intermetallic Ca2Au3 (Cmcm) / r2SCAN / DOS at the Fermi level: 0.37 per eV per atom
intermetallic Pd2Cu2Ag3 (Cmmm) / r2SCAN / DOS at the Fermi level: 0.30 per eV per atom
Y5CoBi2 (Pnma) / r²SCAN+rVV10 / DOS at the Fermi level: 0.50 per eV per atom
intermetallic Ba3AgSn3 (C2/m) / r2SCAN / DOS at the Fermi level: 0.40 per eV per atom
intermetallic CaNiCu (Cm) / r2SCAN / DOS at the Fermi level: 0.49 per eV per atom
Pd8Ge2As (Immm) / r2SCAN / DOS at the Fermi level: 0.33 per eV per atom
calcium rhodium gallium antimonide (Ca2Rh5Ga2Sb) (P4/mbm) / r2SCAN / DOS at the Fermi level: 0.37 per eV per atom
RhPdZnGa (P4mm) / r2SCAN / DOS at the Fermi level: 0.30 per eV per atom